DFT results

Within r2SCAN+U, CsMnGaF7 (C2) (remark: the magnetic order is undecided) is found to have a largest atom-resolved magnetic moment of 3.30 μB, a saturation magnetization of 0.31 T and a magnetic energy difference ΔE = E_other − EFM (lowest-energy other order) of 0.0 meV per magnetic atom.
PtCo2Mn (P-6m2) was studied in r2SCAN, where its largest atom-resolved magnetic moment equals 3.58 μB, its saturation magnetization equals 1.70 T, its magnitude of the spin polarization at the Fermi level equals 64 % and its magnetic energy difference ΔE = E_other − EFM (lowest-energy other order) equals 19 meV per magnetic atom.
Within r2SCAN, Co4MnY (F-43m) is found to have a largest atom-resolved magnetic moment of 3.95 μB, a saturation magnetization of 1.41 T, a magnitude of the spin polarization at the Fermi level of 77 % and a magnetic energy difference ΔE = E_other − EFM (lowest-energy other order) of 97 meV per magnetic atom.
Within r2SCANh, V4Ta2O9 (P-3c1) is found to have a largest atom-resolved magnetic moment of 2.02 μB, a saturation magnetization of 0.00 T and a magnetic energy difference ΔE = E_other − EFM (lowest-energy other order) of -234 meV per magnetic atom.